Relaxed structures from a DFT study of C on Si's site near the interface of SiO2 on 4H-SiC(11-20)

They can include metastable forms and reference structures, such as a clean host or a free molecule. Learned potentials proposed many of the starting structures, and made any amorphous part.

A periodic cell (C81H4O57Si105), relaxed in r2SCAN:
247
Lattice="10.6618 0 0 0 10.0772 0 0.455 0.5969 26.1351" pbc="T T T"
Si 2.811 0.16 0.623
C 2.765 2.083 0.563
C 4.572 7.062 0.638
Si 6.364 7.61 0.624
C 6.453 9.509 0.601
C 6.364 4.55 0.74
Si 4.586 5.169 0.689
C 10.054 7.224 0.731
Si 8.146 0.234 0.792
C 8.088 2.022 0.792
Si 0.956 2.642 0.781
Si 6.413 2.66 0.757
C 0.94 4.536 0.794
Si 9.931 5.343 0.793
C 1.099 9.518 0.763
Si 1.18 7.671 0.886
Si 5.465 0.156 2.149
Si 0.136 0.163 2.246
C 5.436 2.039 2.24
Si 3.687 2.665 2.176
Si 8.993 2.684 2.208
C 3.7 4.55 2.221
C 7.276 7.098 2.198
Si 3.734 7.71 2.24
Si 9.062 7.756 2.245
C 3.688 9.616 2.19
C 0.118 2.045 2.291
C 9.033 4.608 2.271
Si 1.926 5.161 2.292
Si 7.261 5.206 2.275
C 9.045 9.617 2.267
C 1.994 7.032 2.365
Si 2.815 0.165 3.75
C 2.797 2.057 3.742
Si 6.39 7.728 3.75
C 6.369 9.612 3.718
Si 8.144 0.192 3.777
C 8.139 2.081 3.807
Si 1.019 2.673 3.806
Si 6.354 2.667 3.773
C 1.03 4.556 3.82
C 6.357 4.564 3.787
Si 4.589 5.193 3.77
Si 9.918 5.202 3.808
C 4.621 7.095 3.767
C 9.931 7.099 3.79
Si 1.048 7.714 3.826
C 1.046 9.602 3.777
Si 0.145 0.165 5.318
Si 5.477 0.165 5.281
C 0.136 2.056 5.342
C 5.469 2.057 5.317
Si 3.694 2.68 5.291
Si 9.021 2.687 5.333
C 3.7 4.571 5.311
C 9.03 4.576 5.339
Si 1.924 5.199 5.34
Si 7.254 5.202 5.32
C 7.263 7.1 5.3
Si 3.712 7.722 5.305
Si 9.037 7.728 5.319
C 3.702 9.61 5.294
C 9.027 9.616 5.317
C 1.935 7.095 5.35
Si 2.811 0.167 6.838
C 2.806 2.062 6.838
Si 4.59 5.204 6.849
C 4.596 7.1 6.841
Si 6.371 7.726 6.837
C 6.363 9.615 6.832
Si 8.14 0.171 6.852
C 8.135 2.064 6.872
Si 1.029 2.684 6.871
Si 6.359 2.684 6.856
C 1.035 4.573 6.876
C 6.364 4.574 6.859
Si 9.921 5.209 6.865
C 9.926 7.104 6.86
Si 1.041 7.726 6.872
C 1.034 9.614 6.859
C 5.468 2.065 8.398
C 10.799 2.067 8.417
Si 3.691 2.686 8.377
Si 9.022 2.691 8.402
C 3.702 4.576 8.391
C 9.032 4.58 8.4
Si 1.926 5.208 8.407
Si 7.257 5.209 8.392
C 1.931 7.104 8.405
C 7.261 7.105 8.38
Si 3.707 7.726 8.376
Si 9.036 7.731 8.391
C 3.696 9.614 8.381
C 9.026 9.618 8.392
Si 5.472 10.247 8.377
Si 10.802 10.25 8.397
C 2.798 2.062 9.911
C 8.129 2.069 9.939
Si 6.353 2.691 9.941
C 6.37 4.58 9.936
Si 4.594 5.207 9.927
Si 9.926 5.214 9.928
C 4.601 7.101 9.905
C 9.933 7.108 9.928
Si 1.043 7.734 9.936
Si 6.376 7.732 9.914
C 1.024 9.625 9.941
C 6.356 9.621 9.922
Si 2.802 10.246 9.92
Si 8.134 10.251 9.925
Si 1.024 2.693 9.958
C 1.04 4.581 9.951
Si 3.676 2.686 11.441
C 7.289 7.111 11.446
Si 3.714 7.719 11.433
C 5.452 2.073 11.488
C 10.782 2.087 11.524
Si 9.011 2.698 11.47
C 3.705 4.569 11.467
C 9.044 4.586 11.463
Si 1.939 5.216 11.484
Si 7.266 5.214 11.467
C 1.939 7.111 11.469
Si 9.06 7.742 11.463
C 3.687 9.61 11.462
C 9.017 9.628 11.464
Si 5.452 10.258 11.458
Si 10.792 10.265 11.482
C 2.743 2.044 12.925
C 4.657 7.045 12.908
C 8.089 2.057 13
Si 6.337 2.698 13.043
C 6.386 4.581 13.027
Si 4.605 5.168 13.009
Si 9.959 5.242 12.976
C 9.963 7.124 13.011
Si 6.392 7.749 12.955
Si 1.082 7.753 13.018
C 1.007 9.63 13.021
C 6.314 9.639 12.993
Si 2.773 10.242 12.995
Si 8.092 10.237 12.993
Si 1.026 2.735 13.074
C 1.089 4.631 13.06
Si 3.573 2.605 14.448
Si 8.976 2.745 14.44
Si 3.866 7.691 14.406
C 9.044 4.625 14.485
Si 7.293 5.313 14.503
C 2.082 7.217 14.543
C 7.27 7.173 14.505
Si 9.03 7.715 14.533
C 3.729 9.532 14.487
C 8.995 9.569 14.477
Si 10.703 10.23 14.521
C 10.719 2.048 14.601
C 5.361 2.053 14.573
C 3.731 4.51 14.599
Si 1.998 5.337 14.61
Si 5.455 10.236 14.582
H 8.502 9.946 15.381
H 2.873 2.095 15.643
O 4.769 7.278 15.746
O 0.966 5.065 15.841
O 3.067 9.492 15.815
O 6.208 9.486 15.841
O 5.476 2.707 15.89
O 6.443 5.022 15.871
Si 10.021 5.328 15.921
O 9.709 6.939 15.862
O 0.566 9.483 15.878
O 0.319 2.439 16.018
O 8.428 2.361 15.957
Si 4.995 4.299 15.994
Si 6.305 7.84 15.969
Si 1.79 8.423 15.964
Si 9.651 2.826 16.941
O 9.592 4.445 17.227
O 4.363 4.634 17.434
O 6.959 7.53 17.43
O 1.66 7.628 17.356
O 9.588 2.089 18.345
Si 1.727 7.839 18.949
Si 7.172 8.204 18.896
Si 4.57 4.326 18.994
O 8.61 8.969 18.969
O 5.851 9.123 19.124
O 3.313 8.051 19.227
O 4.094 2.834 19.316
O 0.641 8.988 19.339
O 6.137 4.438 19.372
O 3.658 10.457 19.58
O 1.377 6.529 19.848
Si 4.4 9.071 19.835
Si 9.284 2.179 19.92
O 3.712 5.335 19.892
Si 9.847 9.289 19.991
O 7.211 7.167 20.127
Si 3.346 1.777 20.247
O 7.749 2.542 20.245
O 1.762 2.079 20.276
O 9.696 0.739 20.482
O 10.179 3.292 20.675
Si 6.87 3.821 20.676
Si 2.453 5.765 20.798
Si 0.984 3.057 21.29
O 1.729 4.476 21.443
O 7.76 4.979 21.365
O 9.753 8.472 21.376
O 4.606 8.726 21.403
Si 7.176 6.473 21.578
O 3.819 1.748 21.789
O 5.761 3.434 21.771
O 3.019 6.686 22.007
O 5.654 6.428 22.132
Si 4.41 7.44 22.372
Si 5.031 2.322 22.671
O 8.06 7.186 22.728
O 0.893 2.372 22.774
Si 9.027 8.483 22.813
O 6.103 1.181 23.006
O 8.153 9.817 23.11
O 8.315 2.301 23.866
O 9.874 3.889 23.908
O 4.425 7.939 23.898
Si 7.348 0.847 23.966
O 4.446 2.946 24.018
O 10.146 8.333 23.969
C 8.647 3.527 24.086
Si 0.759 3.181 24.158
O 2.128 4.056 24.328
O 7.741 4.444 24.284
Si 3.56 3.69 25.126
O 7.494 7.358 25.441
Si 3.978 8.359 25.385
Si 10.303 9.021 25.424
O 6.594 10.603 25.372
O 4.275 5.105 25.513
Si 7.859 5.74 25.5
O 0.977 9.99 25.534
O 3.919 10.001 25.49
O 9.162 10.172 25.54
O 0.598 2.561 25.622
O 9.451 5.623 25.635
H 6.081 2.88 25.709
O 2.483 7.762 25.692
H 1.92 5.529 26.059

A periodic cell (C81H4O57Si105), relaxed in r2SCAN:
247
Lattice="10.6618 0 0 0 10.0772 0 0.455 0.5969 26.1351" pbc="T T T"
C 8.094 2.092 0.455
Si 2.812 0.141 0.625
C 2.813 2.061 0.592
Si 6.362 7.572 0.634
C 6.44 9.483 0.616
Si 8.136 0.19 0.709
Si 6.321 2.683 0.725
Si 4.567 5.164 0.705
C 4.562 7.053 0.65
C 10.067 7.208 0.744
Si 1.018 2.609 0.804
C 0.941 4.509 0.8
C 6.333 4.551 0.806
Si 9.939 5.341 0.787
C 1.098 9.495 0.759
Si 1.188 7.652 0.892
Si 9.024 2.714 2.111
Si 5.461 0.12 2.159
Si 0.134 0.152 2.228
C 5.473 2.008 2.243
Si 3.707 2.647 2.182
C 3.695 4.531 2.238
C 7.277 7.08 2.21
Si 3.731 7.692 2.246
Si 9.053 7.751 2.23
C 3.684 9.595 2.195
C 9.024 9.639 2.228
C 0.118 2.035 2.286
C 9.03 4.602 2.258
Si 1.923 5.142 2.298
Si 7.249 5.196 2.299
C 1.995 7.013 2.374
Si 2.81 0.147 3.748
C 2.8 2.04 3.739
C 8.136 2.068 3.704
C 6.365 9.592 3.724
Si 8.134 0.175 3.754
Si 1.017 2.662 3.805
Si 6.354 2.658 3.77
C 1.022 4.543 3.824
C 6.354 4.549 3.808
Si 4.585 5.179 3.78
Si 9.914 5.193 3.802
C 4.619 7.079 3.774
C 9.922 7.096 3.781
Si 1.044 7.7 3.824
Si 6.387 7.709 3.757
C 1.036 9.589 3.766
Si 0.139 0.149 5.31
Si 5.471 0.147 5.283
C 0.133 2.04 5.332
C 5.469 2.04 5.31
Si 3.691 2.664 5.291
Si 9.021 2.675 5.284
C 3.693 4.555 5.317
C 9.023 4.561 5.327
Si 1.918 5.185 5.343
Si 7.247 5.188 5.332
C 7.259 7.084 5.306
Si 3.706 7.705 5.308
Si 9.029 7.715 5.314
C 3.695 9.594 5.293
C 9.019 9.607 5.298
C 1.928 7.08 5.35
Si 8.132 0.155 6.839
C 2.8 2.045 6.834
C 8.13 2.05 6.832
C 4.589 7.083 6.844
Si 6.364 7.71 6.842
C 6.356 9.598 6.831
Si 2.804 10.227 6.837
Si 1.021 2.669 6.867
Si 6.353 2.669 6.851
C 1.027 4.558 6.875
C 6.358 4.558 6.865
Si 4.583 5.188 6.855
Si 9.914 5.192 6.861
C 9.918 7.089 6.853
Si 1.033 7.71 6.871
C 1.025 9.598 6.852
C 5.463 2.047 8.393
C 10.791 2.05 8.41
Si 3.684 2.669 8.377
Si 9.016 2.674 8.383
C 3.693 4.558 8.393
C 9.024 4.563 8.393
Si 1.918 5.191 8.408
Si 7.248 5.192 8.397
C 1.922 7.087 8.404
C 7.253 7.088 8.381
Si 3.698 7.709 8.379
Si 9.027 7.714 8.388
C 3.688 9.597 8.379
C 9.017 9.603 8.381
Si 5.464 10.23 8.377
Si 10.794 10.233 8.393
C 2.789 2.044 9.908
C 8.122 2.051 9.924
Si 6.345 2.673 9.939
C 1.03 4.563 9.949
C 6.361 4.562 9.937
Si 4.585 5.189 9.931
Si 9.917 5.195 9.926
C 4.592 7.083 9.906
C 9.923 7.09 9.924
Si 1.033 7.716 9.937
Si 6.367 7.713 9.917
C 1.014 9.607 9.936
C 6.347 9.603 9.92
Si 2.793 10.228 9.92
Si 8.125 10.233 9.919
Si 1.015 2.675 9.956
Si 3.668 2.667 11.441
C 7.279 7.092 11.447
Si 3.704 7.7 11.435
C 5.444 2.054 11.485
C 10.773 2.068 11.519
Si 9.003 2.679 11.464
C 3.696 4.55 11.468
C 9.034 4.567 11.46
Si 1.929 5.197 11.485
Si 7.256 5.195 11.47
C 1.929 7.092 11.468
Si 9.05 7.723 11.463
C 3.678 9.591 11.461
C 9.007 9.61 11.458
Si 5.443 10.239 11.459
Si 10.782 10.246 11.48
C 2.734 2.024 12.923
C 4.647 7.025 12.909
C 8.082 2.037 12.996
Si 6.329 2.678 13.043
C 6.376 4.561 13.027
Si 4.595 5.148 13.014
Si 9.948 5.221 12.976
C 9.951 7.104 13.009
Si 1.071 7.733 13.02
Si 6.382 7.728 12.959
C 0.997 9.61 13.018
C 6.303 9.619 12.993
Si 2.763 10.222 12.997
Si 8.082 10.217 12.991
Si 1.016 2.715 13.073
C 1.079 4.611 13.059
Si 3.564 2.584 14.448
Si 8.968 2.723 14.444
Si 3.854 7.67 14.409
C 9.033 4.603 14.484
Si 7.281 5.291 14.508
C 2.071 7.196 14.545
C 7.259 7.152 14.509
Si 9.018 7.694 14.534
C 3.717 9.512 14.489
C 8.985 9.549 14.474
Si 10.693 10.209 14.521
C 5.352 2.031 14.572
C 10.712 2.028 14.6
C 3.721 4.488 14.601
Si 1.988 5.316 14.611
Si 5.445 10.214 14.585
H 8.491 9.926 15.377
H 2.864 2.069 15.641
O 4.757 7.255 15.746
O 0.955 5.043 15.839
O 3.056 9.468 15.817
O 6.197 9.462 15.841
O 5.466 2.682 15.889
O 6.429 4.999 15.873
Si 10.01 5.306 15.923
O 9.699 6.917 15.86
O 0.556 9.46 15.875
O 8.427 2.336 15.961
O 0.315 2.419 16.014
Si 4.982 4.274 16.005
Si 6.293 7.816 15.978
Si 1.777 8.399 15.972
Si 9.651 2.801 16.95
O 9.583 4.422 17.226
O 4.344 4.598 17.441
O 6.941 7.499 17.436
O 1.641 7.602 17.362
O 9.61 2.07 18.355
Si 7.146 8.166 18.911
Si 4.535 4.295 19.009
Si 1.7 7.806 18.96
O 8.581 8.934 18.977
O 5.823 9.084 19.126
O 3.28 8.043 19.235
O 3.989 2.831 19.339
O 0.605 8.944 19.348
O 6.104 4.363 19.375
O 3.66 10.446 19.605
Si 4.378 9.047 19.848
Si 9.283 2.149 19.932
O 3.71 5.343 19.895
O 1.361 6.492 19.856
Si 9.815 9.252 20.005
O 7.184 7.13 20.143
O 7.738 2.492 20.217
Si 3.294 1.749 20.285
O 1.705 2.007 20.343
O 9.678 0.703 20.489
O 10.158 3.264 20.703
Si 6.855 3.757 20.678
Si 2.44 5.729 20.809
Si 0.952 3.023 21.347
O 1.736 4.429 21.447
O 7.735 4.925 21.35
O 9.708 8.432 21.385
O 4.589 8.686 21.411
Si 7.157 6.41 21.587
O 3.773 1.724 21.824
O 5.751 3.354 21.768
O 2.998 6.653 22.022
O 5.633 6.38 22.142
Si 4.396 7.399 22.376
Si 5.012 2.269 22.687
O 8.053 7.096 22.743
O 0.853 2.364 22.833
Si 8.987 8.415 22.825
O 6.029 1.087 23.031
O 8.076 9.71 23.148
O 4.417 7.905 23.904
Si 7.284 0.769 23.993
O 4.443 2.94 24.024
O 10.14 8.27 23.96
O 8.203 2.133 24.088
Si 0.709 3.078 24.273
O 9.834 3.635 24.282
O 2.087 3.985 24.408
O 7.708 4.283 24.582
C 8.637 3.213 24.811
Si 3.553 3.668 25.134
Si 3.974 8.338 25.383
Si 10.323 8.952 25.407
O 6.511 10.484 25.395
O 4.262 5.089 25.533
Si 7.832 5.676 25.526
O 7.459 7.311 25.457
O 0.989 9.927 25.527
O 3.893 9.978 25.488
O 9.168 10.085 25.529
O 0.719 2.376 25.724
H 5.951 2.841 25.739
O 9.436 5.663 25.658
O 2.487 7.725 25.707
H 1.922 5.505 26.067

A periodic cell (C81H4O57Si105, charge +1, net moment 1 μB), relaxed in r2SCAN:
247
Lattice="10.6618 0 0 0 10.0772 0 0.455 0.5969 26.1351" pbc="T T T"
C 2.752 2.08 0.549
Si 2.812 0.157 0.62
C 4.568 7.062 0.632
Si 6.358 7.6 0.625
C 6.444 9.502 0.603
Si 6.346 2.698 0.736
C 6.361 4.562 0.723
Si 4.571 5.177 0.681
C 10.054 7.226 0.722
Si 8.147 0.14 0.814
Si 0.949 2.657 0.767
C 0.944 4.545 0.793
Si 9.939 5.348 0.789
C 1.099 9.518 0.762
C 8.032 1.977 0.9
Si 1.185 7.669 0.887
Si 5.459 0.141 2.157
Si 0.146 0.157 2.25
C 5.444 2.031 2.224
Si 3.674 2.665 2.167
C 3.702 4.547 2.216
C 7.277 7.095 2.195
Si 3.735 7.707 2.241
C 3.688 9.614 2.188
C 0.126 2.045 2.284
Si 9.039 2.715 2.27
C 9.038 4.614 2.27
Si 1.928 5.163 2.295
Si 7.259 5.208 2.276
Si 9.067 7.739 2.251
C 9.051 9.604 2.283
C 1.996 7.032 2.364
C 2.806 2.052 3.735
C 6.369 9.608 3.718
Si 2.819 0.159 3.755
Si 8.143 0.174 3.794
C 8.132 2.07 3.796
Si 1.031 2.673 3.811
Si 6.349 2.67 3.778
C 1.034 4.554 3.819
C 6.358 4.561 3.78
Si 4.588 5.192 3.772
Si 9.927 5.205 3.82
C 4.622 7.092 3.764
C 9.935 7.096 3.791
Si 1.053 7.712 3.831
Si 6.389 7.721 3.757
C 1.048 9.601 3.775
Si 0.148 0.161 5.325
Si 5.476 0.16 5.289
C 0.14 2.052 5.335
C 5.471 2.054 5.31
Si 3.696 2.678 5.295
Si 9.028 2.686 5.34
C 3.702 4.568 5.309
C 9.031 4.572 5.336
Si 1.927 5.197 5.347
Si 7.254 5.2 5.325
C 1.937 7.092 5.35
C 7.265 7.096 5.298
Si 3.713 7.718 5.311
Si 9.038 7.723 5.327
C 3.703 9.607 5.292
C 9.03 9.612 5.319
Si 2.812 0.163 6.844
C 2.808 2.058 6.833
C 4.598 7.096 6.84
Si 6.371 7.723 6.844
C 6.364 9.611 6.831
Si 8.141 0.166 6.86
C 8.136 2.06 6.863
Si 1.032 2.682 6.876
Si 6.36 2.682 6.859
C 1.036 4.57 6.875
C 6.366 4.571 6.855
Si 4.591 5.202 6.854
Si 9.923 5.206 6.872
C 9.927 7.1 6.859
Si 1.042 7.723 6.878
C 1.035 9.611 6.858
C 5.47 2.062 8.394
C 10.8 2.064 8.414
Si 3.693 2.684 8.381
Si 9.025 2.689 8.405
C 3.703 4.573 8.389
C 9.033 4.576 8.398
Si 1.928 5.206 8.412
Si 7.258 5.207 8.397
C 1.931 7.101 8.404
C 7.261 7.102 8.379
Si 3.707 7.723 8.381
Si 9.037 7.727 8.397
C 3.697 9.611 8.38
C 9.027 9.615 8.391
Si 5.472 10.244 8.383
Si 10.803 10.247 8.403
C 2.798 2.059 9.908
C 8.13 2.066 9.935
Si 6.354 2.688 9.944
C 1.04 4.578 9.95
C 6.37 4.577 9.934
Si 4.595 5.205 9.931
Si 9.927 5.211 9.932
C 4.601 7.098 9.904
C 9.933 7.105 9.927
Si 1.043 7.731 9.941
Si 6.376 7.729 9.918
C 1.024 9.622 9.94
C 6.357 9.618 9.921
Si 2.802 10.244 9.925
Si 8.134 10.248 9.93
Si 1.025 2.691 9.962
Si 3.677 2.684 11.443
C 7.289 7.109 11.446
Si 3.713 7.717 11.437
C 5.453 2.071 11.486
C 10.783 2.085 11.522
Si 9.012 2.696 11.471
C 3.706 4.566 11.466
C 9.044 4.583 11.462
Si 1.94 5.214 11.488
Si 7.266 5.212 11.47
C 1.939 7.108 11.469
Si 9.06 7.74 11.467
C 3.687 9.607 11.461
C 9.017 9.625 11.463
Si 5.451 10.256 11.462
Si 10.792 10.262 11.486
C 2.743 2.042 12.924
C 4.657 7.043 12.908
C 8.09 2.054 12.996
Si 6.337 2.696 13.045
C 6.386 4.578 13.026
Si 4.605 5.166 13.012
Si 9.959 5.239 12.978
C 9.963 7.121 13.011
Si 6.392 7.746 12.958
Si 1.081 7.751 13.021
C 1.007 9.627 13.021
C 6.313 9.637 12.993
Si 2.773 10.239 12.998
Si 8.092 10.234 12.995
Si 1.026 2.733 13.076
C 1.089 4.629 13.06
Si 3.573 2.603 14.449
Si 8.976 2.743 14.439
Si 3.865 7.688 14.408
C 9.044 4.622 14.485
Si 7.294 5.31 14.505
C 2.082 7.215 14.544
C 7.27 7.17 14.505
Si 9.029 7.713 14.535
C 3.729 9.53 14.488
C 8.994 9.567 14.477
Si 10.702 10.228 14.524
C 10.719 2.046 14.6
C 5.361 2.05 14.574
C 3.73 4.508 14.598
Si 1.998 5.335 14.612
Si 5.455 10.234 14.585
H 8.501 9.944 15.381
H 2.87 2.091 15.642
O 4.769 7.274 15.746
O 0.966 5.062 15.842
O 3.067 9.49 15.816
O 6.208 9.483 15.842
O 5.474 2.705 15.89
O 6.442 5.02 15.872
Si 10.021 5.326 15.923
O 9.709 6.937 15.863
O 0.566 9.48 15.879
O 0.317 2.437 16.017
O 8.425 2.358 15.954
Si 4.994 4.298 15.993
Si 6.304 7.836 15.969
Si 1.789 8.421 15.965
Si 9.648 2.825 16.937
O 9.59 4.442 17.228
O 4.359 4.633 17.433
O 6.958 7.528 17.431
O 1.661 7.627 17.359
O 9.581 2.085 18.342
Si 1.725 7.838 18.949
Si 7.172 8.212 18.889
Si 4.569 4.327 18.99
O 8.609 8.978 18.962
O 5.848 9.127 19.123
O 3.312 8.039 19.237
O 4.13 2.822 19.314
O 0.644 8.993 19.341
O 6.135 4.467 19.375
O 3.644 10.45 19.578
Si 4.397 9.069 19.829
Si 9.278 2.182 19.913
O 3.691 5.311 19.897
O 1.367 6.533 19.855
Si 9.848 9.297 19.979
O 7.219 7.184 20.132
Si 3.355 1.778 20.235
O 7.745 2.553 20.249
O 1.775 2.102 20.27
O 9.69 0.744 20.485
O 10.174 3.293 20.673
Si 6.871 3.839 20.668
Si 2.442 5.765 20.8
Si 0.981 3.065 21.28
O 7.767 4.988 21.37
O 9.749 8.48 21.37
O 4.608 8.733 21.403
O 1.709 4.489 21.469
Si 7.179 6.483 21.574
O 3.828 1.746 21.783
O 5.764 3.457 21.773
O 3.021 6.684 22.009
O 5.659 6.433 22.134
Si 4.41 7.442 22.36
Si 5.032 2.339 22.654
O 8.057 7.195 22.738
O 0.883 2.369 22.77
Si 9.029 8.488 22.801
O 6.122 1.216 23.008
O 8.167 9.829 23.129
O 9.863 3.942 23.829
O 8.349 2.317 23.934
O 4.429 7.939 23.894
Si 7.35 0.855 23.962
O 4.448 2.945 24.016
C 8.648 3.566 24.021
O 10.148 8.338 23.965
Si 0.739 3.201 24.133
O 2.117 4.049 24.333
O 7.733 4.459 24.264
Si 3.553 3.689 25.111
O 7.509 7.373 25.441
Si 3.977 8.361 25.371
Si 10.325 9.023 25.411
O 6.613 10.627 25.383
O 4.271 5.1 25.509
Si 7.857 5.759 25.478
O 0.985 10.008 25.528
O 3.925 10.003 25.489
O 9.188 10.19 25.549
O 0.502 2.636 25.623
H 6.098 2.879 25.658
O 9.441 5.579 25.653
O 2.482 7.767 25.689
H 1.924 5.538 26.058

A periodic cell (C81H4O57Si105, charge +2), relaxed in r2SCAN:
247
Lattice="10.6618 0 0 0 10.0772 0 0.455 0.5969 26.1351" pbc="T T T"
C 7.986 2.038 0.479
Si 2.798 0.164 0.61
C 2.785 2.079 0.554
C 6.398 9.463 0.633
Si 8.094 0.127 0.737
Si 0.977 2.707 0.671
Si 4.587 5.186 0.731
C 4.555 7.061 0.658
C 10.065 7.233 0.737
Si 6.35 7.559 0.655
Si 6.225 2.694 0.846
C 6.352 4.544 0.847
C 0.989 4.583 0.787
Si 9.979 5.37 0.776
C 1.081 9.53 0.757
Si 1.187 7.682 0.893
Si 9.013 2.74 2.121
Si 5.427 0.114 2.177
Si 0.125 0.178 2.217
C 0.1 2.065 2.19
Si 3.647 2.658 2.181
C 3.697 4.543 2.248
C 7.275 7.086 2.227
Si 3.725 7.71 2.25
Si 9.053 7.757 2.231
C 3.659 9.608 2.196
C 9.014 9.647 2.237
C 5.413 2.001 2.309
C 9.042 4.618 2.252
Si 1.933 5.178 2.291
Si 7.265 5.209 2.329
C 1.992 7.044 2.377
Si 2.79 0.159 3.747
C 2.767 2.051 3.737
C 8.118 2.08 3.695
C 6.352 9.599 3.731
Si 8.119 0.183 3.759
Si 0.993 2.679 3.761
Si 6.334 2.67 3.8
C 1.02 4.559 3.81
C 6.35 4.558 3.822
Si 4.579 5.191 3.786
Si 9.919 5.208 3.802
C 4.613 7.09 3.778
C 9.917 7.107 3.782
Si 1.036 7.721 3.823
Si 6.379 7.717 3.769
C 1.016 9.612 3.762
Si 0.125 0.164 5.305
Si 5.456 0.154 5.29
C 5.451 2.047 5.326
C 0.116 2.054 5.304
Si 3.671 2.676 5.287
Si 9.009 2.688 5.278
C 3.684 4.565 5.32
C 9.017 4.572 5.326
Si 1.911 5.198 5.334
Si 7.243 5.2 5.34
C 1.919 7.093 5.348
C 7.253 7.093 5.314
Si 3.697 7.716 5.308
Si 9.022 7.726 5.316
C 3.681 9.605 5.292
C 9.007 9.618 5.299
Si 2.792 0.159 6.835
Si 8.121 0.163 6.839
C 2.786 2.053 6.831
C 8.118 2.058 6.828
Si 1.01 2.68 6.847
C 4.582 7.092 6.844
Si 6.356 7.718 6.845
C 1.014 9.61 6.847
C 6.347 9.605 6.835
Si 6.342 2.679 6.855
C 1.019 4.567 6.869
C 6.349 4.566 6.871
Si 4.575 5.199 6.853
Si 9.909 5.204 6.856
C 9.912 7.098 6.853
Si 1.026 7.721 6.868
C 5.451 2.052 8.396
C 10.781 2.057 8.396
Si 3.673 2.678 8.368
Si 9.009 2.683 8.373
C 3.686 4.565 8.393
C 9.017 4.569 8.392
Si 1.912 5.201 8.4
Si 7.244 5.203 8.394
C 1.917 7.095 8.4
C 7.248 7.094 8.383
Si 3.692 7.716 8.377
Si 9.023 7.721 8.388
C 3.681 9.604 8.378
C 9.011 9.61 8.38
Si 5.456 10.234 8.378
Si 10.786 10.241 8.387
C 2.779 2.049 9.902
C 8.114 2.055 9.92
Si 1.006 2.685 9.938
Si 6.342 2.681 9.926
C 1.026 4.569 9.945
C 6.356 4.565 9.939
Si 4.581 5.198 9.924
Si 9.915 5.203 9.92
C 4.59 7.089 9.906
C 9.921 7.096 9.923
Si 1.03 7.722 9.933
Si 6.365 7.717 9.917
C 1.01 9.613 9.931
C 6.345 9.606 9.921
Si 2.787 10.233 9.916
Si 8.121 10.237 9.917
Si 3.66 2.676 11.422
C 7.281 7.092 11.448
Si 3.703 7.704 11.434
C 5.434 2.052 11.48
C 10.768 2.072 11.511
Si 8.997 2.687 11.45
C 3.694 4.555 11.467
C 9.033 4.57 11.46
Si 1.927 5.206 11.477
Si 7.259 5.199 11.462
C 1.929 7.096 11.466
Si 9.053 7.725 11.463
C 3.677 9.594 11.459
C 9.007 9.613 11.455
Si 5.442 10.235 11.456
Si 10.782 10.249 11.474
C 2.735 2.027 12.916
C 4.649 7.032 12.914
C 8.071 2.03 12.998
Si 6.327 2.684 13.001
C 6.373 4.554 13.028
Si 4.597 5.152 13.008
Si 9.951 5.227 12.977
C 9.956 7.109 13.011
Si 1.076 7.738 13.017
Si 6.392 7.719 12.963
C 1 9.613 13.011
C 6.31 9.613 12.99
Si 2.766 10.225 12.988
Si 8.091 10.211 12.992
Si 1.008 2.726 13.055
C 1.083 4.618 13.056
Si 3.538 2.606 14.436
Si 8.969 2.73 14.437
Si 3.875 7.66 14.426
C 9.041 4.604 14.483
Si 7.294 5.284 14.509
C 7.263 7.142 14.514
C 2.085 7.216 14.546
Si 9.028 7.688 14.544
C 3.716 9.533 14.503
C 8.988 9.547 14.476
Si 10.701 10.21 14.514
C 5.35 2.011 14.615
C 10.716 2.028 14.578
C 3.728 4.489 14.601
Si 1.99 5.325 14.612
Si 5.492 10.185 14.591
H 8.507 9.932 15.383
H 2.875 2.072 15.643
O 0.966 5.054 15.839
O 4.769 7.249 15.76
O 3.07 9.495 15.8
O 8.437 2.323 15.944
O 5.512 2.668 15.85
O 6.438 4.966 15.868
Si 10.017 5.299 15.937
O 9.709 6.911 15.863
O 6.216 9.442 15.852
O 0.571 9.479 15.869
O 0.326 2.426 15.971
Si 4.978 4.284 16.012
Si 6.315 7.794 16.005
Si 1.785 8.417 15.986
Si 9.666 2.775 16.94
O 9.595 4.393 17.223
O 4.335 4.544 17.439
O 6.978 7.457 17.439
O 1.675 7.626 17.366
O 9.646 1.98 18.3
Si 7.189 8.133 18.923
Si 4.536 4.364 19.038
Si 1.723 7.895 18.968
O 8.614 8.911 18.963
O 5.873 9.051 19.106
O 3.275 8.236 19.216
O 0.611 9.021 19.306
O 6.115 4.369 19.355
O 3.883 2.986 19.48
O 3.923 0.513 19.692
O 3.795 5.549 19.817
Si 9.311 2.135 19.878
O 1.405 6.589 19.869
Si 4.455 9.105 19.873
Si 9.83 9.264 19.999
O 7.768 2.503 20.121
O 7.229 7.112 20.163
Si 3.323 1.798 20.391
O 1.717 1.892 20.406
O 9.65 0.703 20.504
O 10.207 3.284 20.554
Si 6.893 3.746 20.636
Si 2.497 5.784 20.766
O 1.857 4.396 21.241
Si 0.968 3.049 21.269
O 7.766 4.895 21.343
O 9.762 8.412 21.364
O 4.654 8.662 21.414
Si 7.207 6.381 21.601
O 5.819 3.295 21.737
O 3.768 1.785 21.95
O 3.044 6.639 22.034
O 5.691 6.366 22.185
Si 4.442 7.381 22.382
Si 5.108 2.238 22.702
O 0.821 2.532 22.798
O 8.123 7.047 22.761
Si 9.071 8.353 22.809
O 6.126 1.022 22.975
O 8.146 9.647 23.155
O 10.6 4.803 23.608
O 4.447 7.909 23.912
Si 7.299 0.635 23.995
Si 0.89 3.612 24.02
O 10.21 8.275 23.962
O 4.759 2.881 24.128
O 8.205 2.071 24.25
O 2.458 4.028 24.24
O 7.859 4.154 24.684
Si 3.747 3.64 25.113
C 8.242 2.999 25.153
Si 3.974 8.354 25.37
Si 10.336 8.981 25.394
O 6.488 10.448 25.396
O 0.559 2.891 25.478
O 4.407 5.075 25.544
O 7.49 7.281 25.5
O 3.893 9.993 25.491
O 9.11 10.042 25.544
Si 7.877 5.666 25.596
O 0.928 10.053 25.552
O 9.469 5.589 25.676
O 2.472 7.778 25.696
H 5.916 2.841 25.831
H 1.961 5.568 26.039
